Computed values

Calculations on atomic H adsorbed on Al/Ni-terminated NiAl(110) precovered with 5.3 CH3 per nm² (supercell area of 0.94 nm²) with RPBE//rev-vdW-DF2 (remark: the same calculation in rev-vdW-DF2 missed its lab check on clean surfaces) yield a formation energy (against H2(g)) of -0.19 eV and a change in adsorption energy from the clean surface (positive if weaker) of -0.01 eV.
With r2SCAN-D4//ωB97X-D3(BJ), we obtain for gaseous RuF4 (name: ruthenium tetrafluoride) (remark: not checked against measurements) a vertical ionization energy of 11.94 eV, a vertical electron affinity of 3.60 eV, an adiabatic electron affinity of 4.03 eV and an anion vertical detachment energy of 4.10 eV.
With B2GP-PLYP-D3(BJ)//ωB97X-D3(BJ), we obtain for ZrCl3(O2CH) → ZrCl3 + O2CH (gas phase) (remark: not checked against measurements) a bond dissociation energy at 0 K of 5.48 eV.
Calculations on CH3CHC_ads → CH2CHC_ads + H_ads on aluminum-terminated Al3Ti(110) with harmonic transition-state theory on optB88-vdW//rev-vdW-DF2 (remark: the same calculation in rev-vdW-DF2 missed its lab check on barriers) yield a log10 of the forward rate constant in s⁻¹ (200 °C) of 1.1, a log10 of the forward rate constant in s⁻¹ (300 °C) of 3.2, a log10 of the forward rate constant in s⁻¹ (400 °C) of 4.8 and a log10 of the backward rate constant in s⁻¹ (300 °C, per site at unit coverages) of 5.4.
With r2SCAN+rVV10, we obtain for zinc blende AlN with Nd on 16.7% of the cation sites (stress-free, one quasi-random Al40Nd8N48 cell) (remark: not checked against measurements) a lattice constant a of 4.540 Å.
With r2SCAN+rVV10, we obtain for a surface O atom (bonded to 3 La, and to Hf of the adsorbate; 0.5 Å above the adsorbate-free surface's top heavy atom) beside the adsorbed product of the step HfCl4 → HfCl3* + Cl* on bare hexagonal La2O3(0001) (coverage 0.83 per nm²) (remark: the product may have lower forms) a shortest bond length O-La of 2.43 Å, a longest bond length O-La of 2.74 Å and a bond length O-Hf (to the adsorbate) of 1.99 Å.
With HSE06-D3(BJ)//r2SCAN+rVV10, we obtain for the etch step (*Ge)SiCl3 + *Ge-Cl → *Ge-*Ge + SiCl4(g), where the two that stay were already bonded before the step (SiCl4 leaving, with a neighbour's Cl; once the site has reacted with 2 HCl) on Cl/Si0.5Ge0.5(100)-(2×1) at a coverage of one Cl on each dimer atom (four-coordinate Si site, Si-Cl = 2.03/2.03/2.04 Å and Si-Ge = 2.43 Å in the initial state, 2.43 Å bond dissociates, 1.22 nm² periodic cell) (remark: not checked against measurements; includes the strain of a crowded layer; one random arrangement of the alloy) a reaction energy (to the separated products, at the best site found) of 0.79 eV.
Calculations on the 108 O atoms in non-crystalline Ga2O3 (melt-quench model no. 1, without defects) with r2SCAN (remark: such values missed their lab check; a learned potential made the glass) yield a mean size of the quadrupole coupling C_Q of ¹⁷O (over all) of 5.11 MHz, a mean size of the quadrupole coupling C_Q of ¹⁷O (over the 98 bonded to 3 metals) of 5.26 MHz and a mean size of the quadrupole coupling C_Q of ¹⁷O (over the 9 bonded to 4 metals) of 3.22 MHz.
With r2SCAN, we obtain for Rh on Hf's site in monoclinic HfO2 in P21/c (in its lowest form at each charge) (remark: the spin is unsure; the supercell may bias an open shell's anisotropy; not checked against measurements) a slope of the formation energy with tensile biaxial strain in the (001) plane (charge +1, Fermi level at the valence band top) of 119 meV/% and a slope of the formation energy with tensile strain under uniaxial stress along [100] (charge +1, Fermi level at the valence band top) of 44 meV/%.
With scalar-relativistic PBE0, we obtain for an isolated neutral Ne–Sr atom pair (lowest state found, referenced to the free atoms) (remark: not checked against measurements) an interaction energy (1.8 Å apart) of 3.151 eV, an interaction energy (2 Å apart) of 1.473 eV, an interaction energy (2.2 Å apart) of 0.749 eV, an interaction energy (2.4 Å apart) of 0.429 eV, an interaction energy (2.6 Å apart) of 0.274 eV and an interaction energy (2.8 Å apart) of 0.185 eV.
Calculations on Sb substituting for one Al atom at a depth of 4.1 Å in Al/Co-terminated CoAl(110) with RPBE on rescaled rev-vdW-DF2 geometries (remark: the same calculation in rev-vdW-DF2 missed its lab check on pure metals) yield a substitution energy (Sb taken from gaseous SbH3 minus 3/2 H2, Al returned to solid Al) of 1.10 eV.
Calculations on an ordered monolayer of the carboxylic acid C5H10O2 (R-COOH → RCOO* + H*, R = butyl, H* on a surface anion) on adsorbate-free anatase TiO2(101) (packing density 2.58 molecules/nm², 1 per supercell) with rev-vdW-DF2 (remark: not checked against measurements) yield a reaction energy per molecule (from the uncoated surface and the gas, negative if favourable) of -1.57 eV and a reaction energy per area (from the uncoated surface and the gas, negative if favourable) of -4.0 eV/nm².
With B2GP-PLYP-D3(BJ)//ωB97X-D3(BJ), we obtain for ion-pair production in the gas phase (e + NbF5(AsH3) → NbF4(AsH3)⁺ + F⁻ + e) (remark: not checked against measurements) a thermochemical threshold energy at 0 K of 9.29 eV.
Calculations on an O atom (neighbours Ga at 1.85 Å (which has 4 O), Ga at 1.96 Å (4 O), In at 2.17 Å (6 O); 2.79 Å from the defect) at an O vacancy (charge +1; the missing O was bonded to 1 Ga and 2 Zn; nearest metals Ga at 1.5 Å, Zn at 2.0 Å, Zn at 2.0 Å, Ga at 2.9 Å and Ga at 3.0 Å) in non-crystalline InGaZnO4 formed by cooling at 3 kelvin per picosecond with r2SCAN (remark: not checked against measurements; a learned potential made the glass; this form is never the stable one in HSE06) yield an isotropic ¹⁷O hyperfine coupling of -35.6 MHz, a principal ¹⁷O hyperfine value (smallest in size) of -25.7 MHz, a principal ¹⁷O hyperfine value (middle in size) of -25.8 MHz and a principal ¹⁷O hyperfine value (largest in size) of -55.3 MHz.
Calculations on gaseous RuH2Cl (name: chlorodihydridoruthenium) with r2SCAN-D4//ωB97X-D3(BJ) (remark: not checked against measurements; a species has a lower, rearranged form; a ground state's spin is unsure) yield an adiabatic ionization energy (the cation is rearranged) of 8.28 eV.
Calculations on the wet-etch step in which HF in water breaks the Ge-O bond of the GeO2 cluster model Ge(OH)F2-OGe(OH)3 (associative pathway, 3 additional explicit waters, etchant concentration 1 mol/L) with LC-ωPBE-D3(BJ)/SMD//B3LYP-D4 (remark: this method missed its lab check) yield a Gibbs energy of the reactant complex relative to the separated reactants (25 °C) of 19.7 kJ/mol, a Gibbs energy of the first intermediate relative to the separated reactants (adduct, 25 °C) of -13.8 kJ/mol, a Gibbs energy of the second transition state relative to the separated reactants (Ge-O forms, 25 °C) of 15.8 kJ/mol, a Gibbs energy of the second intermediate relative to the separated reactants (adduct, 25 °C) of -12.5 kJ/mol, a Gibbs energy of the third intermediate relative to the separated reactants (adduct, 25 °C) of -4.9 kJ/mol and a Gibbs energy of the fourth intermediate relative to the separated reactants (adduct, 25 °C) of 2.7 kJ/mol.